Relaxed structures from a DFT study of Ni on Ga's site at the perfect basal screw dislocation in GaN (P63mc)

They can include metastable forms and reference structures, such as a clean host or a free molecule. Learned potentials proposed many of the starting structures, and made any amorphous part.

The defect in the dipole's cell (Ga287N288Ni, charge -2, net moment 1.3 μB), relaxed in r2SCAN:
576
Lattice="16.6421 -15.5336 1.5917 16.5744 15.5336 -1.592 0 0 12.7345" pbc="T T T"
N 23.266 7.442 -0.682
Ga 10.363 8.086 -0.629
N 12.205 7.449 -0.476
Ga 21.431 8.088 -0.514
N 21.433 10.043 -0.493
Ga 12.207 10.669 -0.487
N 21.425 4.876 -0.408
Ga 12.218 5.5 -0.419
N 17.735 7.458 -0.407
Ga 15.895 8.092 -0.399
N 15.897 10.041 -0.4
Ga 17.735 10.681 -0.395
Ga 21.406 2.92 -0.253
N 15.903 4.864 -0.315
Ga 17.74 5.508 -0.325
N 17.733 12.631 -0.319
Ga 15.891 13.268 -0.293
N 12.205 2.26 -0.185
N 17.723 2.275 -0.14
Ga 15.894 2.914 -0.148
N 15.927 -0.318 0.132
Ga 17.759 0.327 0.104
N 21.409 -0.327 0.165
Ga 12.241 0.315 0.179
Ga 23.232 0.323 0.246
N 3.86 2.274 0.211
Ga 29.725 2.899 0.223
N 17.768 -2.903 0.315
Ga 15.931 -2.268 0.295
N 12.246 -2.922 0.389
Ga 21.458 -2.271 0.395
N 10.431 -0.328 0.377
N 25.992 2.245 0.366
Ga 10.413 -2.272 0.534
Ga 23.306 -4.853 0.637
N 23.283 -2.914 0.59
Ga 7.61 2.901 0.562
N 7.613 4.851 0.61
N 10.404 -5.505 0.658
Ga 26.052 5.463 0.652
N 27.009 -5.501 0.934
Ga 6.7 -4.852 0.942
N 9.43 7.44 0.948
Ga 24.203 8.076 0.889
N 6.689 -2.896 0.966
Ga 24.216 2.88 1.04
N 24.214 4.845 0.986
Ga 9.443 5.49 0.962
Ga 27.014 -2.263 1.053
N 20.498 7.461 1.092
Ga 13.132 8.088 1.124
N 13.137 10.032 1.111
Ga 20.503 10.678 1.116
N 28.855 -2.928 1.209
Ga 4.853 -2.272 1.177
N 27.027 -0.36 1.19
N 9.394 2.245 1.243
N 13.146 4.858 1.197
Ga 20.502 5.509 1.186
N 14.974 7.452 1.193
Ga 18.66 8.094 1.178
N 18.661 10.045 1.188
Ga 14.971 10.678 1.194
Ga 6.645 0.349 1.318
N 18.662 4.872 1.272
Ga 14.981 5.503 1.263
N 14.975 12.625 1.283
Ga 18.656 13.268 1.281
N 4.838 -0.321 1.394
Ga 28.795 0.305 1.446
N 20.472 2.275 1.382
Ga 13.136 2.911 1.397
Ga 18.652 2.919 1.429
N 32.538 -0.317 1.465
Ga 1.145 0.329 1.487
N 14.969 2.27 1.459
N 14.997 -13.262 1.738
N 18.685 -0.314 1.722
Ga 15.001 0.321 1.707
Ga 20.52 0.335 1.731
Ga 18.678 -12.612 1.758
N 13.177 -0.325 1.786
N 28.8 2.255 1.803
Ga 4.795 2.925 1.842
N 18.699 -10.661 1.916
Ga 15.009 -10.036 1.93
N 15.009 -2.911 1.903
Ga 18.696 -2.263 1.898
N 24.218 -0.322 1.865
N 13.178 -10.68 2.001
Ga 20.535 -10.021 1.999
N 15.009 -8.083 1.996
Ga 18.696 -7.437 2.007
N 18.699 -5.488 1.994
Ga 15.009 -4.861 1.993
N 20.53 -2.9 1.996
Ga 13.171 -2.275 1.954
Ga 9.445 0.316 1.959
N 6.59 2.241 2.026
Ga 26.94 2.815 2.021
N 20.535 -8.074 2.092
Ga 13.165 -7.456 2.069
N 13.172 -5.503 2.078
Ga 20.541 -4.85 2.063
N 9.463 -8.103 2.244
N 9.463 -2.911 2.167
Ga 24.242 -2.228 2.18
N 26.989 4.82 2.199
Ga 6.664 5.49 2.191
Ga 24.236 -7.446 2.296
N 24.241 -5.496 2.254
Ga 9.472 -4.863 2.262
N 7.633 -5.497 2.51
Ga 26.077 -4.841 2.513
Ga 7.64 -2.26 2.547
N 23.266 7.444 2.5
N 26.062 -2.901 2.606
N 10.388 4.849 2.595
Ga 23.274 5.484 2.589
Ga 10.364 8.088 2.553
N 12.205 7.449 2.708
Ga 21.432 8.089 2.669
N 21.433 10.044 2.691
Ga 12.205 10.679 2.694
N 3.92 -2.903 2.769
Ga 29.773 -2.266 2.827
N 7.688 -0.316 2.757
N 23.213 2.26 2.752
Ga 10.377 2.906 2.832
N 21.426 4.877 2.776
Ga 12.218 5.5 2.765
N 17.736 7.458 2.776
Ga 15.896 8.093 2.785
N 15.898 10.041 2.783
Ga 17.736 10.682 2.789
Ni 26.023 0.243 2.877
Ga 21.417 2.922 2.933
N 15.903 4.865 2.869
Ga 17.741 5.508 2.858
N 17.734 12.632 2.865
Ga 15.892 13.27 2.89
N 29.788 -0.323 3.004
Ga 3.901 0.339 3.035
N 12.205 2.261 2.998
N 17.725 2.276 3.043
Ga 15.895 2.915 3.035
N 2.078 -0.315 3.053
Ga 31.601 0.324 3.073
N 17.757 -13.258 3.328
Ga 15.921 -12.62 3.341
N 15.93 -0.318 3.316
Ga 17.762 0.329 3.289
N 21.466 -0.306 3.366
Ga 12.241 0.315 3.362
Ga 23.315 0.356 3.378
N 3.861 2.275 3.394
Ga 29.734 2.91 3.395
N 15.939 -10.668 3.506
Ga 17.773 -10.025 3.513
N 17.769 -2.902 3.499
Ga 15.932 -2.268 3.478
N 21.464 -10.658 3.592
Ga 12.235 -10.055 3.616
N 17.773 -8.074 3.592
Ga 15.931 -7.444 3.586
N 15.936 -5.493 3.586
Ga 17.775 -4.852 3.577
N 12.246 -2.922 3.572
Ga 21.475 -2.254 3.581
N 10.431 -0.328 3.56
N 25.997 2.288 3.646
N 12.238 -8.093 3.667
Ga 21.468 -7.438 3.697
N 21.472 -5.488 3.67
Ga 12.242 -4.871 3.674
Ga 10.412 -2.272 3.717
Ga 7.61 2.901 3.745
Ga 10.396 -7.462 3.82
N 10.404 -5.505 3.84
Ga 23.313 -4.835 3.821
N 23.304 -2.885 3.783
N 7.613 4.852 3.793
Ga 26.052 5.469 3.825
N 23.303 -8.091 3.866
N 27.012 -5.5 4.116
Ga 6.7 -4.854 4.124
N 6.689 -2.897 4.149
Ga 9.443 5.492 4.145
N 9.43 7.443 4.131
Ga 24.203 8.077 4.072
Ga 27.021 -2.214 4.24
Ga 24.238 2.906 4.229
N 24.21 4.87 4.176
N 20.498 7.462 4.276
Ga 13.132 8.091 4.306
N 13.136 10.036 4.292
Ga 20.503 10.679 4.299
N 28.853 -2.917 4.39
Ga 4.853 -2.272 4.361
N 9.393 2.245 4.426
N 13.146 4.859 4.381
Ga 14.981 5.504 4.447
Ga 20.503 5.51 4.37
N 14.973 7.454 4.376
Ga 18.66 8.095 4.361
N 18.661 10.046 4.372
Ga 14.971 10.68 4.376
N 27.108 -0.306 4.477
Ga 6.645 0.349 4.502
N 18.663 4.873 4.456
N 14.975 12.626 4.467
Ga 18.656 13.269 4.465
N 4.838 -0.321 4.577
N 32.54 -0.315 4.649
Ga 28.867 0.331 4.629
N 14.968 2.27 4.641
N 20.474 2.28 4.565
Ga 13.135 2.912 4.58
Ga 18.653 2.921 4.612
Ga 1.148 0.33 4.67
N 15.002 -13.26 4.919
Ga 18.679 -12.611 4.94
N 18.694 -0.312 4.902
Ga 15.002 0.321 4.889
Ga 20.53 0.342 4.907
N 13.177 -0.325 4.969
N 28.832 2.281 4.993
Ga 4.795 2.926 5.025
N 18.699 -10.66 5.098
Ga 15.011 -10.032 5.11
N 15.009 -2.91 5.086
Ga 13.171 -2.275 5.136
Ga 18.7 -2.262 5.079
Ga 9.445 0.316 5.143
N 13.181 -10.671 5.183
Ga 20.536 -10.02 5.182
N 15.01 -8.079 5.179
Ga 13.166 -7.453 5.248
Ga 18.697 -7.436 5.19
N 18.701 -5.486 5.177
Ga 15.009 -4.86 5.175
Ga 20.544 -4.847 5.244
N 20.535 -2.897 5.175
N 24.311 -0.305 5.169
N 6.59 2.241 5.209
Ga 26.993 2.923 5.168
N 20.536 -8.071 5.274
N 13.173 -5.501 5.26
N 9.464 -8.097 5.427
N 24.244 -5.49 5.438
Ga 9.471 -4.863 5.445
N 9.463 -2.911 5.35
Ga 24.258 -2.242 5.385
N 27.002 4.874 5.394
Ga 6.664 5.49 5.373
Ga 24.237 -7.442 5.478
N 7.633 -5.497 5.694
Ga 26.082 -4.842 5.691
Ga 7.64 -2.259 5.73
N 23.265 7.45 5.688
Ga 10.364 8.088 5.736
N 26.074 -2.901 5.785
N 10.388 4.85 5.778
Ga 23.273 5.491 5.774
N 7.688 -0.315 5.94
N 23.203 2.251 5.943
Ga 12.218 5.501 5.948
N 12.205 7.45 5.891
Ga 21.431 8.091 5.854
N 21.433 10.045 5.875
Ga 12.207 10.677 5.877
N 3.92 -2.902 5.952
Ga 29.775 -2.26 6.007
Ga 26.083 0.338 5.99
Ga 10.377 2.906 6.015
N 21.427 4.88 5.962
Ga 17.74 5.509 6.041
N 17.735 7.459 5.96
Ga 15.895 8.093 5.968
N 15.897 10.042 5.967
Ga 17.736 10.682 5.972
N 17.734 12.631 6.049
Ga 21.412 2.926 6.119
N 15.903 4.865 6.052
Ga 15.892 13.269 6.075
N 2.078 -0.315 6.237
N 29.812 -0.318 6.205
Ga 3.902 0.339 6.219
N 12.204 2.261 6.181
N 17.724 2.276 6.225
Ga 15.894 2.915 6.218
Ga 31.62 0.327 6.267
N 17.759 -13.257 6.511
Ga 15.924 -12.617 6.523
N 15.931 -0.317 6.497
Ga 12.24 0.315 6.545
Ga 17.763 0.329 6.468
N 21.452 -0.316 6.552
Ga 23.268 0.354 6.609
N 3.861 2.275 6.577
Ga 29.752 2.917 6.584
N 15.94 -10.666 6.689
Ga 17.774 -10.024 6.695
N 17.77 -2.901 6.679
Ga 15.932 -2.267 6.66
N 10.43 -0.328 6.743
N 21.464 -10.657 6.775
Ga 12.255 -10.033 6.801
N 17.774 -8.074 6.775
Ga 15.932 -7.442 6.769
N 15.936 -5.491 6.769
Ga 17.775 -4.851 6.759
N 12.246 -2.921 6.755
Ga 21.469 -2.265 6.767
N 26.007 2.259 6.763
N 12.244 -8.079 6.851
Ga 21.468 -7.439 6.879
N 21.471 -5.488 6.853
Ga 12.243 -4.87 6.857
Ga 10.412 -2.272 6.9
Ga 7.61 2.901 6.928
N 23.303 -8.09 7.048
Ga 10.398 -7.458 7.002
N 10.404 -5.502 7.024
Ga 23.313 -4.841 7.006
N 23.301 -2.89 6.971
N 7.613 4.851 6.976
Ga 26.052 5.492 7.013
N 27.012 -5.497 7.299
Ga 6.7 -4.852 7.307
N 6.689 -2.896 7.333
Ga 9.443 5.49 7.328
N 9.43 7.442 7.313
Ga 24.201 8.085 7.258
Ga 27.018 -2.252 7.421
Ga 24.224 2.902 7.411
N 24.219 4.859 7.357
Ga 4.853 -2.272 7.545
N 20.497 7.463 7.46
Ga 13.132 8.09 7.49
Ga 18.659 8.095 7.545
N 13.135 10.037 7.476
Ga 20.503 10.679 7.483
N 28.853 -2.914 7.573
N 27.042 -0.315 7.606
N 9.393 2.245 7.61
N 13.146 4.859 7.563
N 18.661 4.873 7.639
Ga 14.98 5.504 7.63
Ga 20.501 5.512 7.554
N 14.973 7.454 7.559
N 18.661 10.046 7.556
Ga 14.971 10.679 7.56
Ga 18.656 13.268 7.65
Ga 6.645 0.349 7.685
N 20.468 2.277 7.748
N 14.972 12.626 7.651
N 4.838 -0.32 7.762
N 32.546 -0.317 7.841
Ga 28.85 0.321 7.798
N 14.968 2.27 7.824
Ga 13.135 2.911 7.763
Ga 18.648 2.921 7.796
Ga 1.151 0.329 7.859
N 15.015 -13.258 8.107
Ga 18.679 -12.612 8.124
N 18.686 -0.314 8.085
Ga 15 0.321 8.071
Ga 20.516 0.339 8.095
N 13.176 -0.325 8.151
N 28.819 2.269 8.166
Ga 4.794 2.925 8.209
N 18.699 -10.661 8.282
Ga 15.018 -10.03 8.297
N 15.009 -2.909 8.268
Ga 13.171 -2.274 8.319
Ga 18.695 -2.264 8.263
Ga 9.445 0.316 8.326
Ga 26.986 2.907 8.341
N 13.188 -10.667 8.37
Ga 20.535 -10.021 8.365
N 15.012 -8.078 8.363
Ga 13.169 -7.448 8.435
Ga 18.696 -7.438 8.373
N 13.173 -5.498 8.445
N 18.699 -5.488 8.36
Ga 15.01 -4.859 8.359
Ga 20.541 -4.852 8.428
N 20.529 -2.902 8.358
N 24.291 -0.309 8.362
N 6.59 2.241 8.392
N 20.535 -8.073 8.456
N 9.463 -2.909 8.534
N 9.463 -8.085 8.613
N 24.242 -5.495 8.622
Ga 9.472 -4.861 8.629
Ga 24.248 -2.249 8.576
N 26.998 4.857 8.566
Ga 6.664 5.487 8.557
Ga 24.236 -7.447 8.661
N 7.633 -5.492 8.879
Ga 26.079 -4.85 8.877
Ga 7.64 -2.259 8.914
N 23.265 7.445 8.87
Ga 10.364 8.084 8.92
N 26.068 -2.905 8.969
N 10.388 4.849 8.961
Ga 23.273 5.487 8.958
Ga 21.43 8.09 9.038
N 3.92 -2.902 9.137
N 7.688 -0.315 9.124
N 23.199 2.245 9.123
N 21.426 4.877 9.144
Ga 12.218 5.5 9.131
N 12.206 7.449 9.074
N 17.735 7.459 9.144
N 21.433 10.045 9.058
Ga 12.205 10.673 9.063
Ga 29.772 -2.266 9.195
Ga 26.05 0.322 9.195
Ga 10.377 2.905 9.199
N 15.902 4.865 9.235
Ga 17.739 5.509 9.225
Ga 15.895 8.093 9.152
N 15.897 10.042 9.15
Ga 17.735 10.682 9.156
N 17.732 12.632 9.233
Ga 21.406 2.923 9.301
Ga 15.89 13.269 9.26
N 2.08 -0.316 9.424
N 29.784 -0.321 9.378
Ga 3.902 0.339 9.404
Ga 31.604 0.323 9.448
N 12.205 2.261 9.365
N 17.721 2.275 9.408
Ga 15.891 2.915 9.401
N 17.763 -13.257 9.697
Ga 15.929 -12.617 9.712
N 15.924 -0.318 9.68
N 21.438 -0.32 9.733
Ga 12.241 0.315 9.729
Ga 17.754 0.328 9.65
Ga 15.93 -2.268 9.844
Ga 23.255 0.344 9.812
N 3.861 2.275 9.763
Ga 29.741 2.908 9.768
N 15.942 -10.666 9.876
Ga 17.776 -10.025 9.881
Ga 17.774 -4.853 9.943
N 12.246 -2.92 9.94
N 17.767 -2.904 9.862
N 10.431 -0.327 9.927
N 25.999 2.252 9.925
N 21.463 -10.658 9.959
Ga 12.253 -10.036 9.984
N 12.242 -8.082 10.034
N 17.774 -8.075 9.959
Ga 15.933 -7.443 9.955
N 15.935 -5.492 9.953
N 21.467 -5.493 10.036
Ga 12.244 -4.868 10.042
Ga 21.461 -2.269 9.951
Ga 21.466 -7.443 10.063
Ga 10.413 -2.272 10.084
Ga 7.61 2.901 10.112
N 23.302 -8.094 10.231
Ga 10.398 -7.453 10.189
N 10.405 -5.499 10.209
Ga 23.308 -4.849 10.191
N 23.292 -2.9 10.151
N 7.613 4.851 10.16
Ga 26.05 5.484 10.196
Ga 24.201 8.081 10.441
N 27.011 -5.502 10.482
Ga 6.7 -4.85 10.492
N 6.689 -2.895 10.517
N 24.217 4.852 10.539
Ga 9.443 5.489 10.513
N 9.431 7.44 10.498
Ga 27.012 -2.261 10.611
Ga 24.214 2.895 10.597
N 20.497 7.461 10.643
Ga 4.853 -2.272 10.729
N 13.146 4.858 10.748
Ga 20.501 5.51 10.737
N 14.973 7.453 10.743
Ga 13.132 8.088 10.674
Ga 18.659 8.095 10.729
N 13.136 10.032 10.659
N 18.661 10.046 10.739
Ga 14.97 10.678 10.744
Ga 20.503 10.678 10.667
N 28.85 -2.918 10.759
N 27.025 -0.325 10.775
N 9.394 2.245 10.793
N 18.66 4.873 10.822
Ga 14.98 5.503 10.814
N 14.972 12.625 10.834
Ga 18.656 13.268 10.832
N 4.839 -0.321 10.946
Ga 6.646 0.349 10.87
N 20.463 2.275 10.929
Ga 13.135 2.911 10.947
N 32.536 -0.317 11.021
Ga 1.145 0.329 11.041
Ga 28.832 0.312 10.989
N 14.968 2.27 11.009
Ga 18.645 2.921 10.979
N 15.005 -13.261 11.288
Ga 18.68 -12.612 11.311
N 13.176 -0.325 11.336
N 18.672 -0.317 11.265
Ga 15.001 0.321 11.257
Ga 20.5 0.336 11.275
N 28.809 2.261 11.347
Ga 18.691 -2.266 11.446
Ga 4.795 2.925 11.393
N 18.699 -10.661 11.467
Ga 15.015 -10.033 11.481
Ga 20.535 -10.022 11.55
N 15.01 -8.081 11.547
N 18.696 -5.49 11.544
Ga 15.01 -4.86 11.544
N 15.009 -2.91 11.453
N 20.522 -2.908 11.54
Ga 13.171 -2.274 11.505
N 24.274 -0.316 11.519
Ga 9.446 0.316 11.51
Ga 26.976 2.897 11.528
N 13.183 -10.674 11.552
N 20.534 -8.075 11.641
Ga 13.168 -7.451 11.62
Ga 18.695 -7.439 11.558
N 13.173 -5.5 11.629
Ga 20.538 -4.856 11.612
N 6.59 2.241 11.577
N 9.463 -2.91 11.718
N 26.995 4.849 11.745
Ga 6.664 5.488 11.742
N 9.463 -8.092 11.794
Ga 24.235 -7.452 11.845
N 24.239 -5.504 11.804
Ga 9.472 -4.862 11.814
Ga 24.241 -2.255 11.756
N 7.633 -5.495 12.062
Ga 26.075 -4.857 12.061
N 26.058 -2.919 12.148
Ga 7.64 -2.259 12.098
N 10.388 4.848 12.146
Ga 23.273 5.482 12.142
N 3.92 -2.902 12.32
N 7.689 -0.315 12.308
N 23.194 2.238 12.298
Ga 29.77 -2.265 12.383
Ga 26.03 0.304 12.411
Ga 10.377 2.905 12.383
N 2.078 -0.316 12.605
N 29.78 -0.323 12.56
Ga 3.901 0.339 12.587
Ga 31.595 0.322 12.632
N 17.757 -13.258 12.88
Ga 15.921 -12.62 12.897
N 15.939 -10.669 13.059
N 21.463 -10.658 13.143
Ga 17.773 -10.026 13.065
N 17.772 -8.076 13.144
Ga 15.931 -7.444 13.139
N 15.935 -5.493 13.137
Ga 17.774 -4.853 13.128
Ga 12.249 -10.043 13.168
N 12.24 -8.088 13.218
Ga 21.465 -7.444 13.248
N 21.464 -5.496 13.221
Ga 12.243 -4.871 13.227
N 23.302 -8.093 13.417
Ga 10.396 -7.461 13.374
